Calculated properties

tetragonal (P42/nmc) Hf$_{0.75}$Zr$_{0.25}$O$_2$:Y with Y at a cation-site fraction of 12.5% and compensating V_O at an O-site fraction of 3.12% (stress-free, one quasi-random Hf21Zr7Y4O62 cell) was studied in r2SCAN+rVV10 (remark: this method missed its lab check), where its energy difference from the polar Pca2_1 phase, E − E(Pca2_1) equals -5.6 meV per formula unit.

a single Mn adatom at an A step (with a square microfacet) of Ni(111) was studied in transition-state theory on RPBE (remark: the same calculation in r2SCAN+rVV10 missed its lab check on barriers; the prefactor is assumed, and may be tenfold off), where its Γ$_{ex}$ per path for step descent at 25 °C equals 2800 s⁻¹, its Γ$_{ex}$ per path for step descent at 100 °C equals 170000 s⁻¹, its Γ$_{ex}$ per path for step descent at 250 °C equals 1.7e+07 s⁻¹ and its Γ$_{ex}$ per path for step descent at 400 °C equals 2.2e+08 s⁻¹.

Within PBEsol, Mn_6 cluster on monolayer MoS$_2$ (lowest form found, unreacted with the surface) (remark: the same calculation in r2SCAN+rVV10 missed its lab check) is found to have an average adatom–adatom binding energy per atom of the cluster, isolated-adatom reference (positive = attractive) of 0.98 eV and an E$_{detach}$ (one atom to an isolated adatom) of 1.23 eV.

Within r2SCAN+rVV10, a shorted capacitor of wurtzite Al0.67Sc0.33N (0001) between Pt(111) electrodes (8 cation planes thick, ordered alloy with zigzag chains of the rarer cation, fcc Pt strained to fit the film, abrupt single-domain model, polarized from bottom to top, with one added N atom in the top electrode, one per 55 Å², neutral cell) (remark: not checked against measurements) is found to have a formation energy of the added N, relative to N$_2$ at 0 K, uncorrected of 0.69 eV, a number of electrons donated by the defect to the bottom electrode's own atoms (Bader analysis) of 0.08, a defect-induced change in total Bader electron population of the top electrode's host atoms of -0.68, a Bader charge of the added N of -0.68 e and a depth of the added N past the electrode's first metal plane of 1.52 Å.

2H-MoSe$_2$ (P63/mmc) substitutionally doped with iodine to 6.7×10²⁰ cm⁻³ (2.08% of the selenium sites) (bulk layered crystal, periodic array of neutral dopants, at the undoped r2SCAN+rVV10 lattice, no spin-orbit coupling) was studied in HSE06 on r2SCAN+rVV10 geometries (remark: not checked against measurements; unreliable, as the coarse k-mesh may polarize the carriers falsely; its carriers are neither clearly free nor bound), where its net magnetisation per impurity atom equals 1 μB, its local magnetic moment of I equals 0.03 μB and its magnetic moment on the ligands of I equals 0.96 μB.

An In atom (bonded to 6 O at 2.14 to 2.29 Å) in amorphous In-Ga-Zn oxide (In:Ga:Zn = 2:1:2) (defect-free, quenched sample 7) was studied in HSE06 on r2SCAN geometries (remark: such values missed their lab check, which had only other elements; a learned potential made the glass), where its ¹¹⁵In quadrupolar coupling constant C_Q equals 102 MHz.

Within RPBE//rev-vdW-DF2, the reaction cyclo[C(CH3)(SiH)CHCHCHCH]* → (MeCp)* + SiH* on Si-terminated HfSi(210) (axes b < c < a) (remark: not checked against measurements) is found to have an energy change of the surface reaction, each species adsorbed on its own of -0.45 eV.

A pair made of Y substituting for Hf and the O vacancy in monoclinic hafnium(IV) oxide [P2$_1$/c] (in its lowest form at each charge) was studied in HSE06 (remark: not checked against measurements), where its formation energy relative to the unstrained crystal at -1.5% hydrostatic volume strain, charge -1, Fermi energy at the valence band edge equals 90 meV, its formation energy relative to the unstrained crystal at +1.5% hydrostatic volume strain, charge -1, Fermi energy at the valence band edge equals -79 meV, its ΔE$_{form}$ (-2% biaxial strain, (001) plane, q = -1, E$_F$ at VBM) equals 224 meV, its ΔE$_{form}$ (+2% biaxial strain, (001) plane, q = -1, E$_F$ at VBM) equals -214 meV, its formation energy change ΔE$_{form}$ at the VBM for defect charge -1 (uniaxial stress ∥ [100], -1% strain) equals 54 meV and its formation energy change ΔE$_{form}$ at the VBM for defect charge -1 (uniaxial stress ∥ [100], +1% strain) equals -58 meV.